DFT results

We ran r2SCAN on HSE06 geometries on W on Hf's site in HfO2 (Pca21) (charge 0, spin 1, about C1 symmetry, nucleus: O with 1 W at 2.09 Å and 3 Hf at 2.13 to 2.25 Å, 2.09 Å from the atom with the most spin) (remark: the electron may be partly the host's own) and found that its quadrupole coupling eQVzz/h of ¹⁷O is -2.68 MHz and its net spin on the atom (in its Voronoi cell) is 0.060 electrons.

We ran r2SCAN on HSE06 geometries on a Si–Hf defect pair (Si(Al)–Hf(Al)) in theta-aluminum oxide (charge +1, spin 1/2, on the Al site with 4 O at a mean 1.77 Å and the Al site with 6 O at a mean 1.93 Å, about Cs symmetry, nucleus: O with 2 Al at 1.76 to 1.81 Å and 1 Hf at 2.04 Å, 2.04 Å from the atom with the most spin, mean of 2 alike) (remark: this charge is never the stable one) and found that its quadrupole coupling eQVzz/h of ¹⁷O is -1.26 MHz and its net spin on the atom (in its Voronoi cell) is 0.078 electrons.